DFT results

[RPBE] AlCu (C2/m, #12), Mg(Al) defect, the 4i Al position whose shortest interatomic distance is 2.43 Å, to Cu, lattice parameter β = 125° (remark: not checked against measurements): formation energy above that of the most favorable Mg site, at the Cu-rich extreme where the formation energy of a native defect falls to zero = 0.00 eV, formation energy above that of the most favorable Mg site, at the Al-rich extreme where the formation energy of a native defect falls to zero = 0.00 eV, ΔEf relative to the most stable Mg site (midpoint chemical potentials) = 0.00 eV
[RPBE] Al₂Cu (I4/mcm, #140), Mg(Al) defect (remark: not checked against measurements): formation energy above that of the most favorable Mg site, at the Cu-rich extreme where the formation energy of a native defect falls to zero = 0.00 eV, formation energy above that of the most favorable Mg site, at the Al-rich extreme where the formation energy of a native defect falls to zero = 0.00 eV, ΔEf relative to the most stable Mg site (midpoint chemical potentials) = 0.00 eV
[RPBE] Al₃Zr (I4/mmm, #139), Mg(Al) defect, Al 4c site, D0_23 structure (remark: not checked against measurements): formation energy above that of the most favorable Mg site, at the Al-rich extreme where the formation energy of a native defect falls to zero = 1.10 eV, formation energy above that of the most favorable Mg site, at the Zr-rich extreme where the formation energy of a native defect falls to zero = 0.17 eV, ΔEf relative to the most stable Mg site (midpoint chemical potentials) = 0.17 eV
[DFT (PBEsol)] Al3Ti (I4/mmm), Mg on Ti's site, D022 structure (remark: not checked against measurements): formation energy above that of the most favorable Mg site, at the Al-rich extreme where the formation energy of a native defect falls to zero = 0.00 eV, formation energy above that of the most favorable Mg site, at the Ti-rich extreme where the formation energy of a native defect falls to zero = 1.32 eV, ΔEf relative to the most stable Mg site (midpoint chemical potentials) = 0.07 eV
[DFT (r2SCAN)] NiSi (Pnma, #62), Mg(Si) defect (remark: not checked against measurements): formation energy above that of the most favorable Mg site, at the Ni-rich extreme where the formation energy of a native defect falls to zero = 0.00 eV, formation energy above that of the most favorable Mg site, at the Si-rich extreme where the formation energy of a native defect falls to zero = 0.63 eV, ΔEf relative to the most stable Mg site (midpoint chemical potentials) = 0.00 eV
[RPBE] Si₂Ti (Fddd, #70), Mg(Ti) defect, a < b < c (remark: not checked against measurements): formation energy above that of the most favorable Mg site, at the Ti-rich extreme where the formation energy of a native defect falls to zero = 2.10 eV, formation energy above that of the most favorable Mg site, at the Si-rich extreme where the formation energy of a native defect falls to zero = 0.00 eV, ΔEf relative to the most stable Mg site (midpoint chemical potentials) = 0.00 eV
[DFT (PBEsol)] MoSi₂ (I4/mmm, #139), Mg(Mo) defect (remark: not checked against measurements): formation energy above that of the most favorable Mg site, at the Mo-rich extreme where the formation energy of a native defect falls to zero = 5.72 eV, formation energy above that of the most favorable Mg site, at the Si-rich extreme where the formation energy of a native defect falls to zero = 0.00 eV, ΔEf relative to the most stable Mg site (midpoint chemical potentials) = 1.41 eV
[DFT (r2SCAN)] Al₃Nb (I4/mmm, #139), Mg(Al) defect, D0_22-ordered, aluminum site at Wyckoff 2b (remark: not checked against measurements): formation energy above that of the most favorable Mg site, at the Al-rich extreme where the formation energy of a native defect falls to zero = 1.22 eV, formation energy above that of the most favorable Mg site, at the Nb-rich extreme where the formation energy of a native defect falls to zero = 0.00 eV, ΔEf relative to the most stable Mg site (midpoint chemical potentials) = 0.00 eV
[RPBE] NiAl (Pm-3m), Mg on Al's site (remark: not checked against measurements): formation energy above that of the most favorable Mg site, at the Ni-rich extreme where the formation energy of a native defect falls to zero = 0.00 eV, formation energy above that of the most favorable Mg site, at the Al-rich extreme where the formation energy of a native defect falls to zero = 0.00 eV, ΔEf relative to the most stable Mg site (midpoint chemical potentials) = 0.00 eV
[RPBE] Al₃Ni₂ (P-3m1, #164), Mg(Ni) defect (remark: not checked against measurements): formation energy above that of the most favorable Mg site, at the Ni-rich extreme where the formation energy of a native defect falls to zero = 1.43 eV, formation energy above that of the most favorable Mg site, at the Al-rich extreme where the formation energy of a native defect falls to zero = 0.22 eV, ΔEf relative to the most stable Mg site (midpoint chemical potentials) = 0.69 eV
[DFT (r2SCAN)] AlMo₃ (Pm-3n, #223), Mg(Al) defect (remark: not checked against measurements): formation energy above that of the most favorable Mg site, at the Mo-rich extreme where the formation energy of a native defect falls to zero = 0.00 eV, formation energy above that of the most favorable Mg site, at the Al-rich extreme where the formation energy of a native defect falls to zero = 0.82 eV, ΔEf relative to the most stable Mg site (midpoint chemical potentials) = 0.00 eV
[DFT (PBEsol)] AlRh (Pm-3m, #221), Mg(Al) defect (remark: not checked against measurements): formation energy above that of the most favorable Mg site, at the Rh-rich extreme where the formation energy of a native defect falls to zero = 0.00 eV, formation energy above that of the most favorable Mg site, at the Al-rich extreme where the formation energy of a native defect falls to zero = 0.00 eV, ΔEf relative to the most stable Mg site (midpoint chemical potentials) = 0.00 eV
[DFT (r2SCAN)] Al₃Ru₂ (I4/mmm, #139), Mg(Al) defect, 4e sublattice of Al (remark: not checked against measurements): formation energy above that of the most favorable Mg site, at the Ru-rich extreme where the formation energy of a native defect falls to zero = 0.00 eV, formation energy above that of the most favorable Mg site, at the Al-rich extreme where the formation energy of a native defect falls to zero = 0.93 eV, ΔEf relative to the most stable Mg site (midpoint chemical potentials) = 0.00 eV